Compound	Space group	Functional	Remark	Result
trigonal CdHgAsCl	P3m1	optB88-vdW	-	D(E) averaged from about 0.2 eV below to about 0.2 eV above EF 0.170 states/eV per atom; ⟨vF⟩ 3.469 10⁵ m/s
cubic Cs₂AgGaF₆	Fm3̄m	PBEsol	-	Poisson's ratio (Voigt–Reuss–Hill average) 0.375; longitudinal wave velocity of the polycrystalline aggregate 3.565 km/s; polycrystalline shear wave velocity 1.593 km/s; Debye temperature (elastic) 209.0 K
monoclinic RuCo₃Si₈	C2/m	PET-OMat-S (machine-learned potential)	-	isotropic shear modulus μ (Hill approximation) 48.52 GPa; E_VRH 131.9 GPa; Poisson's ratio (Voigt–Reuss–Hill average) 0.359; longitudinal wave velocity of the polycrystalline aggregate 6.568 km/s; polycrystalline shear wave velocity 3.077 km/s; Debye temperature (elastic) 432.4 K
Cd3Cu5O8	Imm2	MACE-MPA-0 (machine-learned potential)	doubtful: it includes the strain energy of another functional's geometry	formation energy -0.69 eV/atom